Computed values

| compound | symmetry | case | method | remark | ionization energy (IE) calculated with a semilocal XC functional [eV] | depth of the conduction band minimum below the vacuum level in semilocal DFT [eV] |
|---|---|---|---|---|---|---|
| Li2Cs2SeS(001) | Pmma, #51 | - | r2SCAN | - | 2.22 | -0.69 |
| GaNdSrO4(100) | Pna21, #33 | against: CdTe | r2SCAN | 4f levels left out | 4.62 | 0.28 |
| TaCu2LiS4(001) | P-42m, #111 | against: water | r²SCAN+rVV10 | - | 3.90 | 1.87 |
| Mn4O4(HF)2(H5O2)(OH)4F5 | P-1 | (001) surface | r²SCAN+rVV10 | from the mean of two faces 0.4 eV apart | 7.73 | 6.54 |
| NiLa2GeO6(112) | P21/c, #14 | against: GaAs | r²SCAN+U | - | 6.21 | 2.57 |
| AlZnRaSbTe2(100) | P2221, #17 | - | r²SCAN+rVV10 | - | 4.38 | 3.29 |
| MgRbAs(001) | P4/nmm, #129 | - | r²SCAN+rVV10 | - | 1.81 | 0.16 |
| HfLaO3F(010) | Cc, #9 | against: GaN | r2SCAN | - | 7.05 | 1.85 |
| Hf2Ba3K2O5ClF5(001) | P4/nmm, #129 | against: CdTe | r²SCAN+rVV10 | - | 5.18 | 1.08 |
| BaNaKO2(001) | P21/m, #11 | - | r²SCAN+rVV10 | - | 2.25 | -0.90 |
| ScSm2Ba3Li3O9(110) | C2221, #20 | - | r²SCAN+rVV10 | 4f levels left out | 3.89 | 0.52 |
| Rb3NaTe2O6(0001) | P-3, #147 | against: Si | r²SCAN+rVV10 | - | 4.49 | 0.56 |
| HgZn13Ga2Al2S16Cl8 | P-4 | (001) surface | r²SCAN+rVV10 | - | 8.53 | 6.40 |
| Rh4Sc3YTe4(100) | P-43m, #215 | - | r²SCAN+rVV10 | about 0.3 eV less on a face of like energy | 3.70 | 2.88 |
| Mn2K3H2Cl5(001) | Immm, #71 | against: CdTe | r²SCAN+rVV10 | - | 3.94 | 1.17 |
| TaBa2K3O6(131) | C2/m, #12 | - | r²SCAN+rVV10 | - | 3.45 | 0.01 |